Simulation summary

Mg-W co-doped wurtzite AlN with 37.5% Mg and 12.5% W on the cation sites, stress-free, one quasi-random Al24Mg18W6N48 cell; r2SCAN+rVV10; effective coordination number of N: 3.6; mean bond length of N: 1.932 Å